DFT-PBEsol predicts that Ti3BC3 (P4/mmm, no. 123) has an electrical resistivity at 300 K of 37.0 μΩ cm.
DFT-r2SCAN predicts that Ga3AlCa6As8 (P1, no. 1) has a mean interatomic distance between gallium and its 4 nearest neighbouring atoms of 2.482 Å.
DFT-PBEsol predicts that Li2N3Br (P4/mbm) (remark: doubtful) has a hole eff. mass (directional harmonic avg.) of 0.930 m₀.
DFT-r2SCAN gives LaPd2Al3 (P6/mmm) a bulk modulus B0 of 113 GPa.
DFT-PBEsol predicts that AuPd2Zr (I4/mmm, no. 139) has a calculated bandgap of 0.00 eV.
GW (G₀W₀@PBE) gives B1 zinc(II) oxide a calculated bandgap of 2.26 eV. Measurements on ZnO (hexagonal, P63mc) find a band gap of 3.3 eV.
DFT-HSE06 predicts that RuSrP (P4/nmm, no. 129) (-2.4% equibiaxial strain in (001)) has a calculated bandgap of 0.00 eV.
HSE12 gives PtRh2Hf (P4/mmm, no. 123) (using the HfRh2Ni cell parameters) an electronic density of states near the Fermi level (within about 0.2 eV) of 0.328 states/eV per atom and an average vF of 7.510 10⁵ m/s.
HSE06+D3 predicts that GaCl2I (C2/m, no. 12) (external pressure of 1.5 GPa) (remark: without LO-TO splitting) has an ω_max(Γ) of 420 cm^-1.
DFT-HSE06 predicts that In3Ba2Ge (R-3m, no. 166) (remark: without LO-TO splitting) has an ω_max(Γ) of 154 cm^-1.
DFT-r2SCAN predicts that NiAlGe (F-43m) (+1.6% uniaxial strain along [110]) has an electronic density of states near the Fermi level (within about 0.2 eV) of 0.331 states/eV per atom, an average vF of 9.075 10⁵ m/s, an energy relative to the unstrained structure of 2.163 meV atom⁻¹ and a uniaxial stress (tension positive) of 2.773 GPa.
r2SCAN+D3(BJ) predicts that TaNb2Te6H3 (Cm) has an average distance from the Te site to its 6 nearest neighbors of 2.830 Å.